DFT results

F2O3Te2 (P-1)
functional: PET-OMAD-S+D3(BJ) (machine-learned potential)
volume: 13.4 Å³/atom

SnGe (P63mc), (10-10) surface, 11.2 Å film, hydrogen-capped
functional: DFT (r2SCAN)
surface energy relative to the bulk and H2 molecules: 0.379 J/m²

Ir7Rh (Fm-3m), neutral Ir vacancy (V_Ir) (next to 12 Ir), 32-atom supercell
functional: mBEEF
density of states within about 0.4 eV of the Fermi level: 0.980 states/eV per atom

AsBiNa6 (P-6m2), (11-20) face, t_film = 5.2 Å
functional: PET-MAD-S 1.6 (machine-learned potential)
surface energy: 0.31 J/m2

Ag4GaZn8 (Pmm2)
functional: SevenNet-0 (machine-learned potential)
formation energy: -0.04 eV/atom

Ni2SiSr (Pmmn), (100) face, t_film = 6.0 Å
functional: DFT (PBEsol)
work function: 3.47 eV

HfTi3C2Si2 (Pm), neutral Ti vacancy (site 3 of 3), 32-atom cell, from the pure elements
functional: rev-vdW-DF2
remark: doubtful: it includes the strain energy of another functional's geometry
formation energy: 4.35 eV

CaClO2Y (C2/m)
functional: DFT (r2SCAN)
calculated band gap: 4.68 eV

Cr2InSe4 (I41/amd), Cd substituting for In, 1 in 4
functional: AM05
density of states within about 0.4 eV of the Fermi level: 0.324 states/eV per atom
spin polarisation near the Fermi level: 36.18 %
net spin moment of the cell: 25.54 μB
largest spin moment on one atom: 3.154 μB

Ga2Al3As3Sb2 (I-4m2)
functional: GAM
hole mass (harmonic mean over directions): 0.153 m_e

AgAu3 (P6_3/mmc), neutral Ag vacancy (V_Ag), 24-site supercell, μ_Ag at the Ag-rich limit
functional: MACE-MPA-0 (machine-learned potential)
formation energy: 0.65 eV

MgPb3S4 (R-3m), (11-20) surface, 6.1 Å film
functional: DFT-LDA
electron affinity: 4.61 eV